First-principles data

We ran r2SCAN on trigonal Se (space group P3121) and found that its relative energy E_rel (reference: P3221 structure) is 0.00 meV/atom.